Calculated properties

amorphous InGaZnO4 of low density (5.24 g/cm³), O atom (neighbours Ga at 1.82 Å (which has 4 O), Zn at 1.99 Å (5 O), In at 2.05 Å (6 O)), defect-free, quenched sample 5, 1 eV broadening, energy scale calibrated to ZnO's measured peak by r2SCAN with a full core hole (remark: such values missed their lab check; a learned potential made the glass) → E_onset (O K-edge, σ = 0.25 Mb) 531.98 eV, center of mass of the O K-edge XAS spectrum between 528 and 548 eV 538.95 eV, position of the 1st of 4 absorption peaks at the O K edge 533.7 eV, O K-edge photoabsorption peak location (no. 2 of 4) 539.0 eV, O K-edge absorption peak energy (3rd of 4 peaks) 542.7 eV, X-ray absorption peak energy Ep (O K edge, 4th of 4 peaks) 545.5 eV
the reaction cyclo[C(CH2CO)CHCHCHCH]* → cyclo[C(CH2)CHCHCHCH]* + CO* on Ir(100) by r2SCAN+rVV10//rev-vdW-DF2 (remark: the same calculation in rev-vdW-DF2 missed its lab check) → barrier height from the adsorbed reactant to the transition state 0.85 eV
elemental silicon (Si), complex of substitutional bismuth and substitutional sulfur, charge 0, spin 1/2, about Cs symmetry, nucleus: Si with 4 Si at 2.36 to 2.37 Å, 5.87 Å from the atom with the most spin, mean of 2 alike by PBEsol on HSE06 geometries (remark: probably depends on the cell's size) → atomic spin population (Voronoi partitioning) 0.007 electrons
tetragonal rutile stannic oxide, complex of an antimony substitutional on tin and a zinc substitutional on tin, ground-state configuration in each charge state by HSEsol (remark: the supercell may bias an open shell's anisotropy; not checked against measurements) → lowest diagonal component of the elastic dipole tensor in its principal axes, for charge state +1 and a Fermi level at the valence band edge (positive if it swells the crystal) -1.8 eV, intermediate principal double-force moment of the defect (elastic dipole, positive = expansive), charge +1, Fermi level at the top of the valence band -1.3 eV, most positive principal value of the elastic dipole tensor for charge state +1, Fermi level pinned at the VBM (positive for an expansive defect) -0.6 eV
the aqueous cleavage of the Hf-O bond of HfF3-OHf(OH)3 (a cluster model of HfO2) by HF, 3 further explicit waters, etchant at 1 mol/L, a path on which the metal first binds the new group by B3LYP-D4/C-PCM (remark: this method missed its lab check; the metal has fewer neighbors than in many solids, so may react far more easily than its film; the metal may hold too few waters; ωB97M-V's barriers on metals are below measured ones; forms with a further bridge, which can be much lower, were left out) → ΔG at 25 °C from the lower to the upper of the two points defining the ωB97M-V barrier 58.7 kJ/mol
loss of H⁺ and H2O from aqueous [Ag(C3H2O4)(H2O)2]⁻ to give [Ag(C3H2O4)(OH)]²⁻, ligand, in any protonation state: malonate by r2SCAN-D4/SMD//B3LYP-D4 with no outer waters and a literature proton hydration energy (remark: the same calculation in ωB97M-V/SMD missed its lab check; the method's mean absolute error on like measurements is 4.0 log units) → −log Ka at 25 °C 11.0
reaction SiH2Cl2* → SiH2Cl* + Cl* on Si-terminated TaSi2(10-12) precovered with 9.2 Cl per nm², supercell area of 1.53 nm² by rev-vdW-DF2 (remark: this method missed its lab check on clean surfaces' barriers; the layer has a lower arrangement that the search missed; the surface itself rearranges; counts from the reactant's rearranged layer; the top may be too high, as its layer is in a higher form than the reactant's; may include a further rebuilding of the surface; the layer is metastable; only an estimate, as no saddle converged) → ETS − E(gas-phase reactant) 2.45 eV
beta-Ga2O3 (010) (clean surface), surface Ga atom (bonded to 4 O; 0.7 Å below the adsorbate-free surface's top heavy atom) beside intact adsorbed MoF6, θ = 0.73 nm⁻² by PBEsol ΔSCF on r2SCAN+rVV10 geometries (remark: its lab check passed, but had no case like this; the surface is metastable, as it has a lower form; partly dissociated, with a bond stretched by over 18%; its calibration, in a metal, may not carry over; at best metastable, as a reacted form is lower; a bond of the surface opens) → BE(Ga 2p3/2) relative to E_vac of the surface prior to adsorption (single-line experimental calibration) 1123.40 eV
rutile TiO2 with 3 P for Ti and 1 Li for Ti in 16 formula units, lowest arrangement found, stress-free, space group P1, the ideal rutile cell's axes a ≤ b, single domain at 0 K and fixed strain by DFT (PBEsol) (remark: the same calculation in r2SCAN+rVV10 missed its lab check; the rutile cell can't hold a distortion that may lower it; the cell is polar, so this may be a frozen ferroelectric's response; undoped rutile TiO2 comes out much too soft) → effective dielectric constant along the c axis over a ±1 MV/cm field range 51.6, field-induced polarization at 1 MV/cm along c (stiffer field polarity) 4.40 μC cm⁻², energy storage density at 1 MV/cm in the stiffer direction along the c axis 2.18 J/cm³, ΔPc at 1 MV/cm (E ∥ c, softer sense) 4.55 μC cm⁻², dielectric energy storage density at 1 MV/cm along the more polarizable of the +c and −c directions 2.29 J/cm³
polar orthorhombic (Pca21) HfO2 with Ag on 6.25% of the cation sites and compensating vacancies on 4.69% of the O sites, stress-free, one quasi-random Hf30Ag2O61 cell, single domain, axis 1 the long one and 3 along the polarization as counted from fluorite by DFT (r2SCAN) (remark: not checked against measurements) → 33 component of the piezoelectric stress tensor e -0.70 C m⁻², 31 component of the piezoelectric stress tensor e -0.61 C m⁻², 32 component of the piezoelectric stress tensor e -1.28 C m⁻², 15 component of the piezoelectric stress tensor e 0.11 C m⁻², 24 component of the piezoelectric stress tensor e 0.71 C m⁻²
gas-phase ion-pair formation e⁻ + YCl2(NHtBu) → YCl2⁻ + NHtBu⁺ (rearranged) + e⁻ by CCSD(T)//ωB97X-D3(BJ) (remark: not checked against measurements) → thermodynamic energy threshold E_thr at 0 K 7.59 eV
rutile germanium oxide [P42/mnm], complex of an aluminum substitutional on germanium and a silicon substitutional on germanium, charge -1, atom: Al with 6 O at 1.89 to 1.91 Å, part of the defect by PBEsol ΔSCF on r2SCAN geometries (remark: such values missed their lab check, which had only other elements) → Al 2p core-level shift with respect to Al_Ge in the -1 charge state 0.09 eV
BN [F-43m], B on N's site, charge 0, spin 1, about Cs symmetry, nucleus: B with 3 N at 1.53 to 1.55 Å and 1 B at 1.73 Å, 1.73 Å from the atom with the most spin, mean of 2 alike by hybrid DFT (HSE06) (remark: the ground state is unsure) → nuclear quadrupole coupling constant of ¹¹B 0.41 MHz, quadrupolar asymmetry parameter ηQ 0.44, atomic spin population (Voronoi partitioning) 0.265 electrons, site-projected net spin of s character (PAW sphere) 0.026 electrons, p-orbital spin population in the atom's PAW sphere 0.175 electrons
Mo(111) with one Mo atom 5.2 Å below the surface replaced by Zr by r2SCAN+rVV10 on rescaled rev-vdW-DF2 geometries (remark: the same calculation in rev-vdW-DF2 missed its lab check on pure metals) → substitution energy E_sub (Zr on the Mo site, elemental solid reference states) 0.15 eV
gaseous Pt(vtms)(CO)2, name: dicarbonyl(vinyltrimethylsilane)platinum by ωB97X-D3(BJ) → q_Hirshfeld(Pt) 0.21 e, Hirshfeld charge on the vinyltrimethylsilane ligand -0.18 e, Hirshfeld charge per carbonyl ligand -0.02 e
copper dialuminide (CuAl2) [I4/mcm], randomly distributed Si_Al substitutional defects, concentration 18% on the aluminum sublattice, 11.9 per 100 sites overall by DFT (PBEsol) → mass density 4.59 g/cm3, volume change relative to the perfect crystal with the same number of lattice sites (uncertainty at least 0.5 percentage points) -1.9 %